First-principles data

## C9H10O4 (space group P1)
DFT-HSE06 results
calculated direct band gap: 4.40 eV
calculated band gap with SOC: 4.02 eV